formula  symmetry  case  theory  remark  result
Al3GaN3P  Amm2  -  DFT-HSE06  -  lowest zone-centre optic mode frequency (negative when imaginary) 115.1 cm⁻¹
HfPbK2Te4  P2/m  P = 2 GPa  BEEF-vdW  -  lowest zone-centre optic mode frequency (negative when imaginary) 33.84 cm⁻¹
Al3B2As5  Imm2  -  DFT-HSE06  -  lowest zone-centre optic mode frequency (negative when imaginary) 81.53 cm⁻¹
CaLaZn3In  P3m1  -  DFT-PBEsol  -  lowest zone-centre optic mode frequency (negative when imaginary) 49.31 cm⁻¹
Ni2PdCo  P4/mmm  -  DFT-r2SCAN  -  lowest zone-centre optic mode frequency (negative when imaginary) 157.8 cm⁻¹
MoTa5  P-3m1  -  DFT-PBEsol  -  lowest zone-centre optic mode frequency (negative when imaginary) 106.3 cm⁻¹; basal-plane ρe-ph at 300 K 16.73 μΩ cm; c-axis electron-phonon resistivity at 300 K 16.59 μΩ cm; electron-phonon interaction constant lambda 0.670; electron mean free path (EMFP) at 300 K 4.273 nm
In3Al2Sb2As3  R3m  -1% uniaxial strain along [1-100]  PET-MAD-S 1.6 (machine-learned potential)  -  lowest zone-centre optic mode frequency (negative when imaginary) 29.74 cm⁻¹
CdCaSrAsSb  Cmc21  +2% [100] uniaxial strain  MACE-MPA-0 (machine-learned potential)  -  lowest zone-centre optic mode frequency (negative when imaginary) 43.56 cm⁻¹
Co2LuLaSi2  Imma  [100] axis strained by +2.4%, remaining dimensions unchanged  DFT-r2SCAN  -  lowest zone-centre optic mode frequency (negative when imaginary) 90.89 cm⁻¹
Rb2N3I  P4/mbm  -  DFT-r2SCAN  -  lowest zone-centre optic mode frequency (negative when imaginary) 48.65 cm⁻¹
ordered Ge1.5Si1.5C  Cm  -  DFT-PBEsol  -  lowest zone-centre optic mode frequency (negative when imaginary) 72.61 cm⁻¹
RbLiH2Cl4  I422  -  SevenNet-0 (machine-learned potential)  -  lowest zone-centre optic mode frequency (negative when imaginary) -671.1 cm⁻¹
ZnCd2S2Te  I-4m2  -  Stillinger-Weber (force field)  -  lowest zone-centre optic mode frequency (negative when imaginary) 73.35 cm⁻¹
Sn3RhCa  I4mm  -  DFT-PBEsol  -  lowest zone-centre optic mode frequency (negative when imaginary) 52.44 cm⁻¹; basal-plane ρe-ph at 300 K 42.33 μΩ cm; c-axis electron-phonon resistivity at 300 K 26.51 μΩ cm; electron-phonon interaction constant lambda 0.496; electron mean free path (EMFP) at 300 K 6.468 nm
Ba2TaMnO6  Fm-3m  -  PET-OMat-S (machine-learned potential)  not the ground state  lowest zone-centre optic mode frequency (negative when imaginary) -302.3 cm⁻¹
PtMo3Nb4  Pmmm  (001) biaxial strain, ε∥ = +4.5%, ε⊥ = 0  DFT-PBEsol  -  lowest zone-centre optic mode frequency (negative when imaginary) 47.35 cm⁻¹